Simulation summary

r2SCAN on HSE06 geometries predicts that a substitutional Lu impurity at the Hf site in polar orthorhombic HfO2 (Pca21, #29) (charge +1, spin 1, about C1 symmetry, nucleus: O with 3 Hf at 2.05 to 2.29 Å, 2.36 Å from the atom with the most spin) (remark: a lower, rearranged state exists; the electron may be partly the host's own; in a test radical the isotropic part was over 25% off the all-electron value) has an isotropic ¹⁷O hyperfine coupling a of -25.3 MHz and an axial ¹⁷O hyperfine coupling b (A∥ = a + 2b) of -24.6 MHz.